- post-reaction complex of the ligand exchange MoO2I2 + Si2H6 → MoH(O)2I + SiH3SiH2I in the gas phase, multiplicity = 1: ωB97X-D3(BJ) Si–I distance (bond formed in the reaction) 2.48 Å, Mayer bond order (MBO) of the Si–I bond created during the reaction 0.97
- gas-phase ligand exchange between SiH3N(CH3)2 and SiH2I2 to form SiH3I and SiH2IN(CH3)2: ωB97X-D3(BJ) length of the newly formed Si–I bond in the first product 2.42 Å, MBO(Si–I) for the new bond in the first product 1.14, partial atomic charge (Hirshfeld) on Si in product 1 0.28 e, length of the new silicon–nitrogen bond in the second reaction product 1.70 Å, Mayer bond order of the new Si-N bond in the second product 1.20, Hirshfeld partial charge q(Si) in the second product 0.32 e
- SiH2I2 + HCOOH → SiH2IOCHO + HI TS (protolysis, gas phase), S = 0 pathway: ωB97X-D3(BJ) r(Si–I) for the bond being broken 2.65 Å, Mayer bond index of the breaking Si···I bond 0.79, r(H–O) for the bond being broken 1.01 Å, Mayer bond index of the breaking H···O bond 0.83, Si-O distance (forming bond) 1.88 Å, MBO(Si···O) for the bond being formed 0.61
- gas-phase silylation TS for TiI4 + Si2Cl6 → Ti(SiCl3)I3 + SiCl3I, S = 0 pathway: ωB97X-D3(BJ) Si-I distance (forming bond) 2.60 Å, MBO(Si···I) for the bond being formed 0.76
- gaseous SiI(NMe2)3⁺, doublet, cation of: tris(dimethylamino)iodosilane: ωB97X-D3(BJ) interatomic distance d(Si-I) 2.387 Å, shortest centre–ligand Si–N bond distance 1.678 Å, center-to-ligand d_max(Si–N) 1.748 Å, smallest angle between Si–I and Si–N bonds at the same Si atom 111 deg, maximum I–Si–N valence angle 116 deg, minimum N-Si-N angle 96 deg
- gas-phase reaction SiH4 + HI → SiH3I + H2: ωB97X-D3(BJ) length of the newly formed Si–I bond in the first product 2.42 Å, MBO(Si–I) for the new bond in the first product 1.14, partial atomic charge (Hirshfeld) on Si in product 1 0.28 e, interatomic distance for the second product's new H-H bond 0.76 Å, Mayer bond index for the second product's new H-H bond 1.00
- gaseous SiI⁺, singlet, cation of: iodosilylidyne radical: ωB97X-D3(BJ) interatomic distance d(Si-I) 2.291 Å
- gaseous SiI3, name: triiodosilyl radical: ωB97X-D3(BJ) center–ligand internuclear distance R(Si–I) 2.414 Å, ∠I–Si–I 110 deg
- the gas-phase protolysis SiCl(CH3)3 + HI → SiI(CH3)3 + HCl: ωB97X-D3(BJ) length of the newly formed Si–I bond in the first product 2.45 Å, MBO(Si–I) for the new bond in the first product 1.06, partial atomic charge (Hirshfeld) on Si in product 1 0.35 e, length of the new hydrogen–chlorine bond in the second reaction product 1.28 Å, Mayer bond order of the new H-Cl bond in the second product 0.99
- gas-phase reaction SiH2I2 + CH3OH → SiH2IOCH3 + HI: ωB97X-D3(BJ) first reactant's reacting Si–I bond length 2.41 Å, Si–I Mayer bond order in the first reactant (reacting bond) 1.18, atomic charge of Si in the first reactant from Hirshfeld population analysis 0.24 e, separation between the H and O atoms of the second reactant's reacting bond 0.96 Å, H-O Mayer BO (reacting bond, reactant 2) 0.98
- gas-phase reaction SiH3N(CH3)2 + HI → SiH3I + HN(CH3)2: ωB97X-D3(BJ) length of the newly formed Si–I bond in the first product 2.42 Å, MBO(Si–I) for the new bond in the first product 1.14, partial atomic charge (Hirshfeld) on Si in product 1 0.28 e, length of the new hydrogen–nitrogen bond in the second reaction product 1.01 Å, Mayer bond order of the new H-N bond in the second product 0.98
- the transition state of the gas-phase reaction HfI4 + Si(NH2)(OSiH3)3 → Hf(NH2)I3 + SiI(OSiH3)3, singlet path; second reactant: a molecular model of an amino group on oxide; surface modeled: silicon oxynitride: ωB97X-D3(BJ) (remark: another of the model's groups binds in the highest saddle, which may lie too low) Si-I distance (forming bond) 3.27 Å, MBO(Si···I) for the bond being formed 0.25